compound; space group; system; theory; remark; result
In3 Zr1; I4/mmm, no. 139; relaxed using the r2SCAN functional; HSE06 + Boltzmann transport with a constant mean free path; "the same calculation in r2SCAN missed its lab check; so anisotropic that a polycrystal's value can lie far from the mean"; "apparent charge-carrier density from the modulus of the mean Hall constant at 295 K 4.81 ×10²² cm⁻³; 295 K Hall mobility per nm of MFP 0.573 cm2/V·s"
N occupying the oxygen site in a-InGaZnO₄; -; charge -1, as a nitride ion, with N bonded to Ga at 1.92 Å, Zn at 1.97 Å, Ga at 2.03 Å, Zn at 2.05 Å; r2SCAN meta-GGA; a learned potential made the glass; "maximum harmonic wavenumber ν̃_max of the defect atoms, host held fixed 650 cm⁻¹; Bader charge of that N -1.60 e"
amorphous 3:1:1 indium-gallium-zinc oxide; -; "O atom (bonded to 2 In, 1 Ga and 1 Zn; 2.89 Å from the defect) at interstitial H (charge -1; as H on metal; nearest metals In at 1.9 Å, In at 1.9 Å, Ga at 2.7 Å, Zn at 3.0 Å and Zn at 3.0 Å)"; HSE06 on r²SCAN geometries; "such values missed their lab check; a learned potential made the glass; usually not the lowest form at this charge; includes a lasting rearrangement of the glass"; C_Q (e²qQ/h) of ¹⁷O 2.70 MHz
gas-phase electron-impact dissociative ionization e + OsF₄ → OsF₃⁺ + F + 2e; -; -; ωB97M-V//ωB97X-D3(BJ); "not checked against measurements; a ground state's spin is unsure"; 0 K thermochemical limit for the reaction 13.94 eV
TiAl; P4/mmm; B migration by the interstitial mechanism, at the highest saddle for diffusion in three dimensions, B next to 3 Al and 3 Ti; r2SCAN meta-GGA; "run without spin, though r2SCAN would give the crystal moments; rough, from a coarse k-mesh"; trace of the relaxation volume tensor 11.5 Å³
Rh(PF₃) on Si-terminated RhSi(011) (MnP prototype, axes b < a < c); -; -; rev-vdW-DF2; -; "net Bader charge of the adsorbate -0.49 e; work-function difference between the surface with and without the adsorbate, one adsorbate per 1.58 nm² 0.18 eV; highest harmonic wavenumber of the adsorbate 809 cm⁻¹"
polar orthorhombic (Pca21) HfO2 with Mg on 3.12% of the cation sites and compensating vacancies on 1.56% of the O sites; -; (001) film at +3% biaxial strain, one quasi-random Hf31MgO63 cell; r²SCAN+rVV10; -; "volume per cation 34.59 Å³; mean polar displacement of the anions from their fluorite sites 0.231 Å; half the trace of the in-plane stress tensor (tensile positive) 11.3 GPa"
aqueous conversion of [Hf(C6H5O7)(OH)2(H2O)2]⁻ (capped octahedral, singlet, ligand bound by 1 alcohol O and 2 carboxyl O, protonated at carboxyl O) to [Hf(C6H6O7)(OH)3(H2O)]⁻ (octahedral, singlet, ligand bound by 1 alcohol O and 1 carboxyl O, protonated at carboxyl O ×2); -; "balanced by liquid water; ligand, in any protonation state: citrate"; ωB97M-V/SMD//B3LYP-D4 with no outer waters; not checked against measurements; standard Gibbs energy change (ΔG°, 25 °C) 6.5 kJ/mol
Sc on the Al site at the 180° domain boundary on the (213̄0) plane in wurtzite AlN; -; IDB*-type domain wall, kink period 2½ cells, stepping by propagation of existing kinks, biaxially strained +2% normal to the polar direction, charge 0, one defect for every 82 Å² of wall; r²SCAN on r²SCAN+rVV10 geometries; not checked against measurements; "defect-to-DW binding energy (positive means attraction) 0.120 eV; defect energy offset between the two domains, magnitude 0.000 eV"
non-crystalline Al₂O₃ with 7.2 surface OH groups per square nanometer; -; bis(cyclopentadienyl)ruthenium adsorbed, 1.11 nm² surface unit cell; rev-vdW-DF2//r²SCAN+rVV10; "not checked against measurements; one patch of a glass that a learned potential made; the slab has a lower form"; molecular ΔE_ads (negative for binding) -0.78 eV
the reaction H2* → 2 H* on Al-terminated θ-CuAl2(001); -; -; harmonic transition-state theory on r²SCAN+rVV10//rev-vdW-DF2; the same calculation in rev-vdW-DF2 missed its lab check on barriers; "log10(kf/s⁻¹) at 200 °C 4.7; log10(kf/s⁻¹) at 300 °C 5.5; log10(kf/s⁻¹) at 400 °C 6.1; 300 °C reverse rate constant per site at unit coverages, log10(k/s⁻¹) 7.6; reactive sticking coefficient at 300 °C (log10) -5.8"
initially bare Si0.5Ge0.5(100), with buckled dimers (p(2×2)), after adsorbing 1.6 F per nm²; -; reaction 1/2 F2(g) → F(surface), 1.23 nm² cell; r²SCAN+rVV10; "this method missed its lab check on metals; one random arrangement of the alloy"; mean energy change of the reaction on going from zero to this coverage -4.62 eV
amorphous In-Ga oxide (In:Ga = 3:1); -; "In atom (bonded to 5 O; 3.78 Å from the defect) at interstitial H (charge +1; as a hydroxyl; nearest metals Ga at 2.4 Å, In at 2.5 Å, Ga at 2.5 Å, In at 2.5 Å and In at 2.6 Å)"; r2SCAN meta-GGA; "such values missed their lab check, which had only other elements; a learned potential made the glass; the structure isn't a minimum in HSE06"; "¹¹⁵In nuclear quadrupole coupling constant (C_Q) 186 MHz; electric field gradient asymmetry parameter 0.76"
W substituting for Hf in free-standing monolayer 1T-HfS₂; -; -; r²SCAN+rVV10 + SOC; such values missed their lab check; "transition level ε(−1/0) measured from the VBM 1.07 eV; transition level ε(−1/0) measured down from the CBM 0.50 eV; vacuum-referenced (0/-1) charge transition level -5.58 eV"
single Br dopant replacing a host atom 2.5 Å under the Cu(110) surface; -; -; RPBE on rescaled rev-vdW-DF2 geometries; the same calculation in rev-vdW-DF2 missed its lab check on pure metals; "energy to replace one copper atom with bromine, referred to gaseous HBr less half a molecule of H₂ and to solid copper 2.57 eV; impurity segregation energy, E(this site) − E(same site type 3.7 Å deep) -0.07 eV"
gas-phase reaction Mo(acac)3 → Mo(acac)2 + acac; -; acac: acetylacetonato; ωB97M-V//PBE0-D3(BJ); not checked against measurements; "bond dissociation enthalpy (BDE) at 298 K 398.3 kJ/mol; Gibbs free energy of reaction at 298 K and 1 bar 332 kJ/mol; Gibbs free energy of reaction at 500 K and 1 bar 285 kJ/mol; Gibbs free energy of reaction at 700 K and 1 bar 239 kJ/mol"